Simulation summary

We ran HSE06+D3 on a sheet of HfS2Cl2 [C2/m] (2 layers) and found that its energy of cleavage is 0.19 J m⁻².